With r²SCAN, we obtain for the (110) surface plane of Re2IrAl3Ge2 (space group P4mm) a surface energy γ of 1.67 J/m².

Calculations on the (101) surface plane of Li2Ba4SrGa2P4H2S2 (space group Pc) with r²SCAN yield a surface energy γ of 0.45 J/m².

Calculations on the (112) surface plane of LiMoOCl2F3 (space group C2/m) with r2SCAN+rVV10 yield a surface energy γ of 0.13 J/m².

Calculations on the (211) surface plane of Sr8Sb4SeS (space group I-4) with r2SCAN+rVV10 (remark: perhaps lowered by a distortion) yield a surface energy γ of 0.70 J/m².

With r²SCAN, we obtain for the (103) surface of FeCoNi2 (space group P4/mmm) a surface energy γ of 2.36 J/m².

With r²SCAN, we obtain for the (331) surface plane of defect pyrochlore thallium niobate (remark: perhaps lowered by a distortion) a surface energy γ of 0.70 J/m².

With r²SCAN, we obtain for the (104) surface of ZnBi2 (space group P41212) a surface energy γ of 0.34 J/m².

Calculations on the (102) surface of AgAlSi2As4 (space group I-42m) with r²SCAN yield a surface energy γ of 0.56 J/m².

With r²SCAN, we obtain for the (010) surface of orthorhombic Ba2SiO4 (space group Pnma) a surface energy γ of 0.81 J/m².

Calculations on the (100) surface plane of Th3P4-type Th3Sb4 with r²SCAN yield a surface energy γ of 0.94 J/m².

With r²SCAN, we obtain for the (111) surface plane of Ge3SiO8 (space group P21/c) a surface energy γ of 1.18 J/m².

Calculations on the (001) surface plane of YSiBr5 (space group P21/m) with r²SCAN yield a surface energy γ of 0.01 J/m².